{"formula": "CeS", "sg": "Fm-3m", "case": "(110) surface, 9.9 Å film", "xc": "PBEsol", "specific surface energy [J/m²]": 1.43}
{"formula": "Ga2AsBi", "sg": "C222", "case": "neutral Ga interstitial, under -1.5% of biaxial strain in the (110) plane (on the ordered crystal's own axes), 32-atom cell", "xc": "PBE", "theoretical electronic gap between occupied and empty levels [eV]": 0.000}